Calculated properties

AsH3 on fluorinated r-SnO2(110) with terminal and bridging F densities of 4.7 and 4.7 nm⁻², associative (non-dissociative) adsorption at 0.78 nm⁻² by ωB97M-V//r2SCAN+rVV10 (remark: not checked against measurements; depends on the slab's thickness) → adsorption energy (negative if bound) -0.27 eV
amorphous In-Zn-O with In:Zn = 1:3, O atom (bonded to 4 Zn; 2.77 Å from the defect) at an O vacancy holding one H (charge -1; as H on metal; the missing O was bonded to 1 In and 3 Zn; nearest metals Zn at 1.3 Å, In at 2.0 Å, Zn at 2.1 Å, Zn at 2.3 Å and Zn at 3.1 Å) by LAK on r2SCAN geometries (remark: such values missed their lab check; a learned potential made the glass; it may ionize in a larger cell; metals trap two of the electrons, and in HSE06 such forms are almost never as stable as charge +1) → C_Q (e²qQ/h) of ¹⁷O -2.15 MHz
reaction AlH(CH3)2Cl* + NiCl* → AlH(CH3)Cl* + Ni(CH3)Cl* on the Al-terminated NiAl(100) surface by r2SCAN+rVV10//rev-vdW-DF2 (remark: this method puts whole depositions too far uphill; a bond is so stretched that an adsorbate may be little more than its pieces) → surface reaction energy ΔE, each adsorbate in its own cell -0.57 eV
In/β-Si3N4(0001) (single adatom, clean surface), before reaction with the surface by DFT (PBEsol) (remark: the same calculation in r2SCAN+rVV10 missed its lab check; the surface is metastable, as it has a lower form) → single-atom adsorption strength relative to the gas-phase atom (higher = more strongly bound) 2.97 eV
isolated Mn adatom on Ta(110) under 1.5% biaxial tensile strain by r2SCAN+rVV10 → shortest interatomic distance to Ta at the top of the lowest hopping barrier 2.64 angstrom, adatom height at the transition state of the easiest hop, relative to the clean surface's outermost atom 2.12 angstrom, q_Bader at the saddle point of the easiest hop 0.04 e, unsigned Hirshfeld spin moment of the adatom in the transition state for the easiest hop 4.43 μ_B
an N vacancy near the interface of pseudomorphic Al0.25Ga0.75N on GaN(0001), 1.6 Å into the GaN from interface 1, the Ga face, (0001), of GaN against Al0.25Ga0.75N, total charge +2, reaction: H in the N vacancy → the vacancy + H on a nearby anion by HISS + transition-state theory with a kT/h prefactor (remark: one path at one site in one model; an end point may not be fully relaxed; not checked against measurements) → common logarithm of the forward rate coefficient in s⁻¹, with zero-point correction, at 125 °C -20.3, common logarithm of the forward rate coefficient in s⁻¹, with zero-point correction, at 400 °C -6.5, log10 of the ZPE-corrected reverse rate constant in s⁻¹ at 125 °C 1.2, log10 of the ZPE-corrected reverse rate constant in s⁻¹ at 400 °C 6.2
hydroxylated β-Ga2O3(010) (5.8 terminal OH/nm², 5.8 bridging OH/nm²), Ga atom (in C2H6GaO; bonded to O and C, and to 2 O of the surface) of the adsorbed product of the step O-GaMe2* + N2O → O-GaMe(OMe)* + N2 (earlier: GaMe3 binds at O-H and loses Me as CH4), 0.73 nm⁻² coverage by PBEsol ΔSCF on r2SCAN+rVV10 geometries (remark: its lab check passed, but had no case like this; its calibration, in a metal, may not carry over; the product may have lower forms) → BE(Ga 2p3/2) relative to E_vac of the surface prior to adsorption (single-line experimental calibration) 1122.83 eV
ordered Ga0.25Al0.75P in P-43m, C-for-Ga substitution, ordered alloy, elemental reference states for all atomic chemical potentials by HSE06 hybrid DFT (remark: not checked against measurements) → formation energy for EF in the middle of the band gap 4.62 eV, thermodynamically stable charge state at EF = E_VBM + Eg/2 1 e, defect formation energy at the valence band maximum (q = +1) 3.47 eV, defect formation energy at the valence band maximum (q = -1) 6.95 eV
α-GaN, interstitial Ir atom, charge 0, spin 1/2, about Cs symmetry, nucleus: Ir with 3 N at 1.99 to 2.44 Å and 5 Ga at 2.21 to 2.58 Å, part of the defect and with the most spin by HSE06 hybrid DFT (remark: transition-metal guests' couplings missed their lab check; much of the isotropic part may be the PAW potential's error; the PAW potential made test molecules' isotropic parts too large; the orbital term is left out, and may be large; the isotropic part lacks core polarization; in a test radical the isotropic part was over 25% off the all-electron value) → principal ¹⁹³Ir hyperfine coupling constant (smallest in magnitude) -31.7 MHz, principal ¹⁹³Ir hyperfine coupling constant (second largest in magnitude) -51.2 MHz, principal value of A(¹⁹³Ir) with the largest magnitude -93.5 MHz
gas-phase reaction Mo(N(CH3)2)4 + Si(NH2)4 → Mo(NHSi(NH2)3)(N(CH3)2)3 + HN(CH3)2, second reactant: a molecular model of an amino group; surface modeled: silicon nitride by PBE0-D3(BJ)//ωB97X-D3(BJ) (remark: not checked against measurements; the new group bends back onto the metal, which a surface may not allow; a ground state's spin is unsure) → 298 K reaction enthalpy 0.3 kJ/mol
amorphous In-Ga-Zn-O (In:Ga:Zn = 3:1:1), Ga atom (bonded to 4 O; 3.82 Å from the defect) at an O vacancy (charge 0; the missing O was bonded to 3 In; nearest metals In at 1.7 Å, In at 1.9 Å, In at 2.0 Å, In at 3.6 Å and Zn at 3.7 Å) by HSE06 on r2SCAN geometries (remark: such values missed their lab check; a learned potential made the glass) → ⁷¹Ga quadrupole coupling constant (C_Q) 22.0 MHz
a single Mg adatom at a B step (with a triangular microfacet) of Ag(111) by transition-state theory on PBEsol with r2SCAN+rVV10's prefactor (remark: the same calculation in r2SCAN+rVV10 missed its lab check on barriers) → Γ_edge per path for hops along the step foot at 25 °C 6.5e+08 s⁻¹, Γ_edge per path for hops along the step foot at 100 °C 3.4e+09 s⁻¹, Γ_edge per path for hops along the step foot at 250 °C 2.2e+10 s⁻¹, Γ_edge per path for hops along the step foot at 400 °C 6.4e+10 s⁻¹
anatase (TiO2), vanadium-for-Ti substitution, charge -1, spin 1, about C2v symmetry, nucleus: O with 1 V at 1.93 Å and 2 Ti at 1.94 to 1.95 Å, 1.93 Å from the atom with the most spin by HSE06 hybrid DFT → p-projected spin magnetization within the atom's PAW sphere -0.017 electrons
zinc blende ZnSe, As-for-Se substitution, total magnetic moment 1 μB for q = 0 and 0 μB for q = -1 by HSE06 hybrid DFT → ΔQ in the one-dimensional configuration coordinate diagram (0/-1) 2.89 amu^½ Å, ΔR_max between charge states 0 and -1 0.18 angstrom
2H-WS2 (P63/mmc) with Fe on 4.17% of the W sites (7.7×10²⁰ cm⁻³), bulk layered crystal, periodic array of neutral dopants, at the undoped r2SCAN+rVV10 lattice, site symmetry -6m2, no spin-orbit coupling by TASK on r2SCAN+rVV10 geometries (remark: not checked against measurements; another form is close in energy, and other methods may prefer it; the valence band edge is ill-defined) → computed second-lowest majority-spin impurity band in the forbidden gap, mean energy relative to the valence band edge 0.74 eV, computed E_min − E_VBM of the second-lowest majority-spin impurity band in the gap 0.61 eV, computed top edge of the second-lowest spin-majority impurity band in the band gap relative to the valence band maximum 0.79 eV, occupation of the second-lowest majority-spin in-gap impurity band 0.0 %, localisation on Fe of the next-to-lowest majority-spin impurity band in the gap 5 %, contribution from atoms neighbouring the Fe impurity to the second-lowest-lying majority-spin defect band in the gap 13 %
(Sc, H)-codoped Hf0.5Zr0.5O2 in the antipolar Pbca structure (3.12% cation and 1.56% anion substitution, respectively), cell and ions relaxed to zero stress, single Zr16Hf15ScO63H SQS cell by r2SCAN+rVV10 → effective coordination number of Sc 6.7, mean bond length around Sc 2.150 angstrom, effective coordination number of Hf 6.9, mean bond length around Hf 2.135 angstrom, effective coordination number of Zr 6.8, mean bond length around Zr 2.145 angstrom